Simulation summary

Compound  Space group  System  measured  Method  Work function [eV]
La6As5Se(10-1) slab  #12  -  -  r²SCAN  3.08
Zr5Pb3Sn  P63/mcm  (10-10) surface  -  r²SCAN  4.30
Ba3PdZn2  C2/m  (201) surface  -  r²SCAN  2.50
cubic Laves phase Pd2Sr(311) slab  -  -  -  r²SCAN  3.16
Pd3W(101) slab  #139  -  -  r²SCAN  4.69
Bi12Ni4La(310) slab  #204  spin polarization neglected  -  r2SCAN+rVV10  4.14
CuAsTe  Pnma  (010) surface  -  r²SCAN  5.03
Al2Pd3Hf3(20-3) slab  #12  -  -  r²SCAN  4.00
ZnZr2(105) slab  #139  -  -  r²SCAN  3.78
ScRhSi2  Pnma  (010) surface  -  r²SCAN  4.30
Nb4Au  Fmmm  (001) surface  -  r²SCAN  4.07
Fe3Mn2Ge(11-22) slab  #194  -  -  r²SCAN  4.04
Ir2W(311) slab  #63  -  -  r²SCAN  5.09
La5IrPb2  Pbam  (010) surface  -  r2SCAN+rVV10  2.87
Zr2N  P42/mnm  (301) surface  -  GGA-PBEsol  3.15
Lu2Ru2O7  Fd-3m  (110) surface  -  r²SCAN  4.51
RhOsSc2(111) slab  #225  -  -  GGA-PBEsol  3.83
Fe4YSi2(130) slab  #58  -  -  r²SCAN  4.06
Al2CuMn(100) slab  #139  -  -  r²SCAN  4.57
ordered Hf0.25Ti0.75(0001) slab  #194  -  -  r2SCAN+rVV10  4.54
HfNi2Ge(110) slab  #225  spin polarization neglected  -  r²SCAN  4.00
CuPd3Ca2(20-25) slab  #166  -  -  r2SCAN+rVV10  3.31
Al3La2Si(110) slab  #25  -  -  r²SCAN  3.62
Pt2Al  Pmma  (012) surface  -  r²SCAN  5.17
MoSi2-type PdZr2(107) slab  #139  -  -  r²SCAN  3.73
A15 Nb3Pt  Pm-3n  (321) surface  -  GGA-PBEsol  4.04
chromium(IV) oxide (CrO2)  #62  (201) surface plane  -  r²SCAN  6.16
ZnAc(321) slab  #221  -  -  r²SCAN  2.87
tetragonal Fe2B  I4/mcm  (103) surface  Fe2B (I4/mcm): work function 3.3 eV  r²SCAN  4.41
Al2Au6Cu(133) slab  #69  -  -  r2SCAN+rVV10  5.03
distrontium iridium tetroxide (Sr2IrO4)  #139  (100) surface plane  -  r²SCAN  3.79
hcp hafnium metal(21-30) slab  #194  -  Hf (P63/mmc): work function 3.9 eV (commercially pure, 0.2-3% Zr)  r2SCAN+rVV10  3.47